CuCaAs(110) surface (No. 109), thickness t = 4.3 Å; DFT-r2SCAN; VBM depth below vacuum 3.9 eV
Zr3HfO8 (No. 121); DFT-PBEsol; optical transition energy (median) 8.174 eV
AlZrSr2O6 (No. 225), substitutional hafnium impurity at the zirconium site (Hf_{Zr}), sublattice concentration 1/4; DFT-r2SCAN; energy of substitution -0.3 eV
brownmillerite C2A, substitutional silver impurity at the calcium site (Ag_{Ca}), sublattice concentration 1/8; DFT-r2SCAN; energy of substitution 7.2 eV
AgLiTl2Br2Cl2 (No. 25); vdW-DF-C09; heat of formation -1.2 eV atom⁻¹
FeLa2LiO6 (No. 148), substitutional phosphorus impurity at the iron site (P_{Fe}), sublattice concentration 1/4; DFT-r2SCAN (remark: not the ground state); net spin magnetization integrated over the cell 9 μB; largest on-site spin moment 2.454 μB
SrPtAs (P-6m2), (11-20) surface, 10.6 Å film; DFT-r2SCAN; γ_surf 1.0 J m⁻²
AuZr(001) surface (No. 129), thickness t = 12.6 Å; DFT-HSE06; computed E_g 0.0 eV
Al4GaN5 (No. 8), neutral aluminum vacancy defect (Vac_{Al}) (site 3 of 4), simulation box of 50 atoms; DD-RSH-CAM; computed highest occupied to lowest unoccupied eigenvalue gap 2.163 eV; net spin magnetization integrated over the cell 3 μB; largest on-site spin moment 0.612 μB
SbTeBr (P3m1), S substituting for Te, 1 in 9; r2SCAN+D3(BJ); cell length a 4.155 Å; c-axis lattice parameter 6.699 Å; average of the 3 shortest interatomic distances from the doping site 2.665 Å; change in cell volume per atom -1.067 %
orthorhombic copper metagermanate; r2SCAN+D3(BJ) (remark: not the ground state); largest on-site spin moment 0.694 μB
AlGa2Fe5 (No. 139), substitutional tin impurity at the gallium site (Sn_{Ga}), doped with 25% tin; DFT-HSE06; density of states within about 0.4 eV of the Fermi energy 0.272 states/eV per atom; electron spin polarization in an energy window around E_F -19.87 %; net spin magnetization integrated over the cell 25.82 μB; largest on-site spin moment 2.909 μB
Ti4MgO8 (No. 119); DFT-HSE06 (remark: doubtful: a missing or small moment may come from starting with too little spin, or none); density of states within about 0.4 eV of the Fermi energy 0.263 states/eV per atom
AlCuCa, (100) slab, around 14 Å in thickness, indices relative to the ordered structure's axes, outermost Cu exchanged for Pt; optPBE-vdW; computed E_g 0.0 eV
NiCo5(10-10) surface (No. 189), thickness t = 11.1 Å; DFT-HSE06 (remark: doubtful: the run may have ended in a false, metastable or unconverged electronic or spin state); total magnetic moment per atom 1.8 Bohr magnetons per atom
Ga2CrS4 (No. 164), freestanding sheet, 1-layer; OFR2 (remark: doubtful); E_vac − E_F 3.6 eV